First-principles data

[r2SCAN] SnCuY in P63mc: DOS within ~0.2 eV of EF = 0.133 states/eV per atom
[SG4] InNiRhY in Imm2: DOS within ~0.4 eV of EF = 0.680 states/eV per atom
[TASK] Rb3SeO4F in P-43m: computed minimum direct band gap = 6.515 eV
[HSE06] Y2B in R-3m (remark: without LO-TO splitting): highest optical phonon frequency at Γ = 450 cm^-1
[r2SCAN+D3(BJ)] ZrLi2GeN2O2 in Pmm2: heat of formation = -1.66 eV atom⁻¹
[r2SCAN+D3(BJ)-ATM] NbTl2FrS4 in I-42m, [110] axis strained uniaxially by -1.6%: computed E_gap = 2.81 eV
[HSE06] CdHf5 in P4/mmm, [100] axis strained uniaxially by +2%: mean atomic volume = 22.6 Å³/atom
[PET-OMat-S (machine-learned potential)] Ti2NbV2Fe in C2/m, -1.5% biaxial strain in the (100) plane (remark: without LO-TO splitting): highest optical phonon frequency at Γ = 387 cm^-1
[HSE06] Na3AsSe4 in I-42m, in the Na3SbSe4 lattice: computed minimum direct band gap = 2.572 eV
[HSE06] Ga4AlP2BiSb2 in Cm: computed E_gap = 0.75 eV
[LDA] P2SSe2 in C2/m (remark: doubtful: it relaxed to a cell whose proportions differ from the given one's by over 8%): min. optical phonon freq. at Γ (imag. as negative) = 62.97 cm^-1
[rVV10] GaPSe4 in P-42c (remark: without LO-TO splitting): highest optical phonon frequency at Γ = 404 cm^-1
[r2SCAN] BiLi6KO6 in R-3m: heat of formation = -1.89 eV atom⁻¹
[HSE06] Co4AsP3SeS3 in R3: highest Γ-point phonon frequency of the simulation cell = 482.9 cm^-1, energy relative to the composition-weighted average of Co4P4SeS3 and Co4As4SeS3 in their R3 forms = 17.09 meV atom⁻¹
[PET-OMat-S (machine-learned potential)] Ba4AgAu3As2P2 in Imm2: heat of formation = -0.87 eV atom⁻¹
[mBJ] CdMgO2 in Pmmn: average electron effective mass = 0.35 mₑ